We ran LC-ωPBE-D3(BJ)/SMD//B3LYP-D4 on the aqueous SiF3-OSi(OH)3 + OH⁻ reaction (Si–O cleavage, SiO2 cluster model) (3 extra explicit H2O, [etchant] = 1 M, associative pathway) (remark: this method missed its lab check; the vibrations don't confirm a saddle) and found that its ΔG_TS1 referenced to the separate reactants (Si–O bond making and H transfer, T = 25 °C) is -13.8 kJ/mol.
We ran r2SCAN-D4/SMD//B3LYP-D4 on Ga–O bond rupture by aqueous HCl attack on gallium silicate modeled as the [Ga(OH)3–OSi(OH)3]⁻ cluster (via initial addition of the incoming ligand to the metal, 1 M etchant as a preformed complex, 3 added explicit waters) (remark: this method missed its lab check; the vibrations don't confirm a saddle; includes the metal's uptake of water; the metal may hold too few waters; forms with a further bridge, which can be much lower, were left out) and found that its activation free energy from the separated reactants to the first transition state (Ga–Cl bond formation) at 25 °C is -19.7 kJ/mol.
When Si-F acid hydrolysis of SiH(SiH3)2-F with H3O⁺ (halogen-etched Si cluster model, aqueous) (3 extra explicit H2O, [etchant] = 1 M, associative pathway) is calculated with LC-ωPBE-D3(BJ)/SMD//B3LYP-D4 (remark: this method missed its lab check; no saddle was found, so a constrained structure stands in for it; probably too high, as the hydronium must stay beside the bond), the activation free energy from the separated reactants to the first transition state (Si–O bond formation) at 25 °C is 71.2 kJ/mol.
We ran ωB97M-V/SMD//B3LYP-D4 on Ge–Ge bond scission by HF2⁻ in water for the germanium model cluster GeF3–GeH3 (3 extra explicit H2O, [etchant] = 1 M, associative pathway) (remark: this method missed its lab check; no saddle was found, so a constrained structure stands in for it) and found that its activation free energy from the separated reactants to the first transition state (Ge–F bond formation) at 25 °C is 31.6 kJ/mol.
We ran r2SCAN-D4/SMD//B3LYP-D4 on the aqueous cleavage of the Ge-Ge bond of Ge(OGeH3)3-GeH3 (a cluster model of germanium under its native oxide) by water (3 further explicit waters, in pure water, associative path) (remark: this method missed its lab check; in ωB97M-V/SMD it lies below a neighboring minimum, so is no barrier from that side) and found that its relative Gibbs free energy of TS1 (Ge-O bond forming and 2 H transfers, 25 °C, separated reactants set to zero) is 65.3 kJ/mol.
When the aqueous oxidation of the Si-Si bond of SiH2(OH)-SiH2F (a cluster model of silicon) by H2O2 (3 further explicit waters, etchant at 1 mol/L, multistep oxidation) is calculated with ωB97M-V/C-PCM//B3LYP-D4 (remark: this method missed its lab check; in ωB97M-V/SMD it lies below a neighboring minimum, so is no barrier from that side), the ΔG_TS1 referenced to the separate reactants (Si–O bond making and H transfer, T = 25 °C) is 35.4 kJ/mol.
We ran LC-ωPBE-D3(BJ)/SMD//B3LYP-D4 on the wet-etch reaction in which aqueous F⁻ breaks the Si-Si bond of silicon modeled as a Si(SiH3)2F-SiH3 cluster (3 extra explicit H2O, [etchant] = 1 M, associative pathway) (remark: this method missed its lab check; no saddle was found, so a constrained structure stands in for it) and found that its activation free energy from the separated reactants to the first transition state (Si–F bond formation) at 25 °C is 36.3 kJ/mol and its free energy of the second transition state (Si–Si bond breaking) with respect to the isolated reactants at 25 °C is 90.7 kJ/mol.
We ran ωB97M-V/C-PCM//B3LYP-D4 on the neutral hydrolysis of the Si–H bond of SiGe in aqueous media (cluster model: Si(GeH3)(OH)2–H) (associative reaction in pure water with 3 more waters included explicitly) (remark: this method missed its lab check; in ωB97M-V/SMD it lies below a neighboring minimum, so is no barrier from that side) and found that its relative Gibbs free energy of TS1 (Si-O bond forming and 2 H transfers, 25 °C, separated reactants set to zero) is 87.2 kJ/mol.
We ran PBE0-D3(BJ)/SMD//B3LYP-D4 on the wet-etch reaction in which aqueous F⁻ breaks the Si-Si bond of silicon modeled as a Si(SiH3)(OH)F-SiH3 cluster (3 extra explicit H2O, [etchant] = 1 M, associative pathway) (remark: this method missed its lab check; in ωB97M-V/SMD it lies below a neighboring minimum, so is no barrier from that side) and found that its activation free energy from the separated reactants to the first transition state (Si–F bond formation) at 25 °C is 17.3 kJ/mol.
When Si cluster model SiH(SiH3)2-H undergoing Si-H oxidation by H2O2 in water (reactants plus 3 explicit H2O, etchant conc. 1 M, multistep oxidative route) is calculated with ωB97M-V/C-PCM//B3LYP-D4 (remark: this method missed its lab check; in ωB97M-V/SMD it lies below a neighboring minimum, so is no barrier from that side), the relative Gibbs free energy of TS1 (Si-O bond forming and 2 H transfers, 25 °C, separated reactants set to zero) is 116.8 kJ/mol.
When the aqueous cleavage of the Ge-Ge bond of Ge(GeH3)(OH)2-GeH3 (a cluster model of germanium) by two HF (associative reaction path, 1 M etchant as a preformed complex, 3 added explicit waters) is calculated with ωB97M-V/SMD//B3LYP-D4 (remark: this method missed its lab check; in ωB97M-V/SMD it lies below a neighboring minimum, so is no barrier from that side), the relative Gibbs free energy of TS1 (Ge-F bond forming and 2 H transfers, 25 °C, separated reactants set to zero) is 47.8 kJ/mol.
When the aqueous cleavage of the Si-O bond of SiF2-O in the ring SiF2O(SiH2O) (a cluster model of strained SiO2) by acid hydrolysis with H3O⁺ (3 extra explicit H2O, [etchant] = 1 M, associative pathway) is calculated with ωB97M-V/SMD//B3LYP-D4 (remark: this method missed its lab check; no saddle was found, so a constrained structure stands in for it; probably too high, as the hydronium must stay beside the bond), the activation free energy from the separated reactants to the first transition state (Si–O bond formation) at 25 °C is 37.3 kJ/mol.
When the solution-phase Si-Si bond oxidation of Si(OH)3-SiH3 (Si cluster model, oxidizer: H2O2, solvent: water) (reactants plus 2 explicit H2O, etchant conc. 1 M, multistep oxidative route) is calculated with r2SCAN-D4/SMD//B3LYP-D4 (remark: this method missed its lab check; in ωB97M-V/SMD it lies below a neighboring minimum, so is no barrier from that side), the relative Gibbs free energy of TS1 (Si-O bond forming and 2 H transfers, 25 °C, separated reactants set to zero) is 59.1 kJ/mol and the TS2 free energy referenced to the free reactants (H-transfer step, T = 25 °C) is 60.5 kJ/mol.
When the aqueous cleavage of the Si-O bond of Si(OH)3-OSi(OH)3 (a cluster model of SiO2) by water (2 further explicit waters, in pure water, associative path) is calculated with LC-ωPBE-D3(BJ)/SMD//B3LYP-D4 (remark: this method missed its lab check; in ωB97M-V/SMD it lies below a neighboring minimum, so is no barrier from that side), the activation free energy from the separated reactants to the first transition state (Si–O bond formation) at 25 °C is 59.6 kJ/mol and the TS2 free energy referenced to the free reactants (H-transfer step, T = 25 °C) is 81.5 kJ/mol.
When the aqueous SiH3-Cl + F⁻ reaction (Si–Cl scission) (3 extra explicit H2O, [etchant] = 1 M, associative pathway) is calculated with ωB97M-V/SMD//B3LYP-D4 (remark: this method missed its lab check; no saddle was found, so a constrained structure stands in for it; in ωB97M-V/SMD it lies below a neighboring minimum, so is no barrier from that side), the activation free energy from the separated reactants to the first transition state (Si–F bond formation) at 25 °C is 28.6 kJ/mol.
We ran r2SCAN-D4/SMD//B3LYP-D4 on the aqueous oxidation of the Si-H bond of Si(OSiH3)2(SiH3)-H (a cluster model of silicon's native oxide) by HO2⁻ (reactants plus 3 explicit H2O, etchant conc. 1 M, multistep oxidative route) (remark: this method missed its lab check; no saddle was found, so a constrained structure stands in for it; in ωB97M-V/SMD it lies below a neighboring minimum, so is no barrier from that side) and found that its activation free energy from the separated reactants to the first transition state (Si–O bond formation) at 25 °C is 19.7 kJ/mol.
We ran LC-ωPBE-D3(BJ)/SMD//B3LYP-D4 on the GeHF2-SiH3 + H2O2 reaction in water (Ge–Si bond oxidation, cluster model of SiGe) (reactants plus 3 explicit H2O, etchant conc. 1 M, multistep oxidative route) (remark: this method missed its lab check; in ωB97M-V/SMD it lies below a neighboring minimum, so is no barrier from that side) and found that its ΔG_TS1 referenced to the separate reactants (Si–O bond making and H transfer, T = 25 °C) is 50.5 kJ/mol and its free energy of the second transition state (Ge–Si bond breaking and hydrogen transfer) with respect to the isolated reactants at 25 °C is 56.6 kJ/mol.
We ran r2SCAN-D4/SMD//B3LYP-D4 on the aqueous cleavage of the Si-Si bond of SiH-Si across the dimer of a nine-atom cage cut from Si(100) and capped with H (a cluster model of silicon) by HF (3 further explicit waters, etchant at 1 mol/L, direct path with no adduct) (remark: this method missed its lab check; no saddle was found, so a constrained structure stands in for it) and found that its Gibbs energy of the first transition state relative to the separated reactants (Si-F forms, Si-Si breaks and 2 H transfers, 25 °C) is 95.7 kJ/mol.
We ran ωB97M-V/C-PCM//B3LYP-D4 on the Ge(SiH3)(OH)2-SiH3 + H2O2 reaction in water (Ge–Si bond oxidation, cluster model of SiGe) (reactants plus 2 explicit H2O, etchant conc. 1 M, multistep oxidative route) (remark: this method missed its lab check; in ωB97M-V/SMD it lies below a neighboring minimum, so is no barrier from that side) and found that its relative Gibbs free energy of TS1 (Si-O bond forming and 2 H transfers, 25 °C, separated reactants set to zero) is 82.1 kJ/mol and its TS2 free energy referenced to the free reactants (H-transfer step, T = 25 °C) is 79.8 kJ/mol.
When the hydrolysis of the Ge-Ge bond in Ge(OH)3-GeH3 (a cluster model of germanium) in aqueous solution (associative reaction in pure water with 3 more waters included explicitly) is calculated with LC-ωPBE-D3(BJ)/SMD//B3LYP-D4 (remark: this method missed its lab check; in ωB97M-V/SMD it lies below a neighboring minimum, so is no barrier from that side), the relative Gibbs free energy of TS1 (Ge-O bond forming and 2 H transfers, 25 °C, separated reactants set to zero) is 82.9 kJ/mol.
We ran ωB97M-V/C-PCM//B3LYP-D4 on nucleophilic cleavage of the Ge–O bond in GeH3-OH by aqueous F⁻ (3 extra explicit H2O, [etchant] = 1 M, associative pathway) (remark: this method missed its lab check; no saddle was found, so a constrained structure stands in for it) and found that its activation free energy from the separated reactants to the first transition state (Ge–F bond formation) at 25 °C is 44.7 kJ/mol and its free energy of the second transition state (Ge–O bond breaking and hydrogen transfer) with respect to the isolated reactants at 25 °C is 87.4 kJ/mol.
When the cleavage of the Si–N bond of the silicon nitride cluster model Si(NHSiH3)2(OH)-NHSiH3 by H3PO4 in aqueous solution (3 extra explicit H2O, [etchant] = 1 M, associative pathway) is calculated with r2SCAN-D4/SMD//B3LYP-D4 (remark: this method missed its lab check; the vibrations don't confirm a saddle), the activation free energy from the separated reactants to the first transition state (Si–O bond formation) at 25 °C is 41.1 kJ/mol.
We ran r2SCAN-D4/SMD//B3LYP-D4 on the cleavage of the Si–F bond in the Si(SiH3)3–F cluster model of halogen-etched silicon by OH⁻ in aqueous solution (6 extra explicit H2O, [etchant] = 1 M, associative pathway) (remark: this method missed its lab check; in ωB97M-V/SMD it lies below a neighboring minimum, so is no barrier from that side) and found that its ΔG_TS1 referenced to the separate reactants (Si–O bond making and H transfer, T = 25 °C) is 11.6 kJ/mol.
When the aqueous cleavage of the Si-O bond of Si(OH)3-OSi(OH)F2 (a cluster model of SiO2) by acid hydrolysis with H3O⁺ (3 further explicit waters, etchant at 1 mol/L, associative path) is calculated with ωB97M-V/C-PCM//B3LYP-D4 (remark: this method missed its lab check; in ωB97M-V/SMD it lies below a neighboring minimum, so is no barrier from that side; probably too high, as the hydronium must stay beside the bond), the activation free energy from the separated reactants to the first transition state (Si–O bond formation) at 25 °C is 68.5 kJ/mol, the TS2 free energy referenced to the free reactants (H-transfer step, T = 25 °C) is 84.8 kJ/mol and the free energy of the third transition state (Si-O bond breaking with hydrogen transfer) with respect to the isolated reactants at 25 °C is 85.5 kJ/mol.